Calculated properties

compound	symmetry	system	theory	remark	result
monoclinic HfO2	P21/c	Ca on Hf's site next to S on O's site, charge -1, spin 1/2, on the O site with 3 Hf at a mean 2.08 Å, about C1 symmetry, nucleus: S with 2 O at 2.35 to 2.57 Å, 3 Hf at 2.43 to 2.75 Å and 1 Ca at 2.90 Å, part of the defect and with the most spin	DD-PBE0 on HSE06 geometries	this charge is never the stable one	³³S nuclear quadrupole coupling constant -31.3 MHz; net unpaired spin inside the atomic Voronoi polyhedron 0.580 electrons
low quartz (SiO2)	-	(P_{Si}–S_{O}) defect complex, charge 0, spin 1/2, about C1 symmetry, nucleus: S with 1 Si at 2.06 Å and 1 P at 2.23 Å, part of the defect, 2.23 Å from the atom with the most spin	HSE06 hybrid DFT	this charge is never the stable one	³³S nuclear quadrupole coupling constant 24.5 MHz; nuclear quadrupole coupling asymmetry η 0.37; net unpaired spin inside the atomic Voronoi polyhedron 0.348 electrons; atomic s spin population ρs (PAW sphere) 0.012 electrons; atomic p spin population ρp (PAW sphere) 0.226 electrons; atomic d spin population ρd (PAW sphere) 0.004 electrons
wurtzite ZnO	P6_3mc, no. 186	(N_{O}–S_{O}) defect complex, charge 0, spin 1/2, about Cs symmetry, nucleus: S with 4 Zn at 2.25 to 2.29 Å, part of the defect, 3.15 Å from the atom with the most spin	DD-PBE0 on HSE06 geometries	-	³³S nuclear quadrupole coupling constant -6.88 MHz; net unpaired spin inside the atomic Voronoi polyhedron 0.109 electrons